crystal, space group, case, functional, remark, result, expt.
hexagonal ZrO, P-62m, "(10-10) surface, 7.6 Å film", DFT (r2SCAN), -, work function 3.5 eV, -
Fr3YLu2S6, C2/m, -, HISS, -, "m_h* (harmonic average over directions) 0.662 m_0; G_H 29.34 GPa; E_VRH 73.06 GPa; highest phonon frequency at q = 0 for the cell used in the calculation 283.3 cm^-1; E_mix (ref. FrLuS2 and FrYS2, both R-3m) 0.610 meV/atom; isotropic Poisson ratio (VRH) 0.245", -
Mg2SiO4 (magnesium orthosilicate), Cmc2_1, "substitutional Na on the Si site (NaSi), 1/6 substitution", MACE-MPA-0 (machine-learned potential), -, substitutional energy 7.9 eV, -
As2O3 (arsenic(III) oxide), C2, -, rVV10, -, calculated band gap 3.2 eV, "As2O3 (monoclinic, P21/c): band gap = 4.0 eV"
BiSbSeTe2, R3m, "sheet, 1 layer", PBEsol+D3(BJ), doubtful, EA 5.0 eV, -
(010)-oriented In3Al2P4As surface, Imm2, 8.1 Å thick, hybrid DFT (HSE06), -, average nearest-neighbour interatomic distance 2.439 Å; slab thickness between the outermost nuclei 6.766 Å; min. internuclear distance 2.336 Å, -
(100)-oriented Ti2IrGe2 surface, P4/mnc, 9.6 Å thick, PET-OMat-S (machine-learned potential), -, specific surface energy 1.4 J m-2, -
Ag5Cu, Amm2, "(010) surface, 8.4 Å film", HSE12, -, work function 4.0 eV, -
Cd4SSeTe2, Amm2, -, SevenNet-l3i5 (machine-learned potential), -, G_H 12.78 GPa; E_VRH 34.61 GPa; isotropic Poisson ratio (VRH) 0.354; longitudinal sound speed in the polycrystalline material 3.267 km s⁻¹; polycrystalline shear wave velocity 1.553 km s⁻¹; Debye characteristic temperature from elastic data 163.9 K, -
Ga5AlAsSb5, Pm, "substitutional Ge on the Ga site (GeGa) (site 5 of 5), 1/20 substitution", DFT (r2SCAN), -, lattice parameter a 7.444 Å; lattice parameter b 4.304 Å; cell parameter along the c axis 10.51 Å; average bond length at the dopant site (4 nearest neighbors) 2.651 Å; volumetric strain based on volume per atom 0.619 %, -
thortveitite-type scandium pyrogermanate, -, -, hybrid DFT (HSE06), -, lattice parameter a 6.544 Å; lattice parameter b 8.719 Å; cell parameter along the c axis 4.923 Å; β (conventional cell) 102.7 degrees, -
TaSiGe2, P-4m2, -, PET-OMat-S (machine-learned potential), doubtful: the cell and its end members may not have kept one structure, "E_mix (ref. SiGe and TaGe, both F-43m) 113.7 meV/atom", -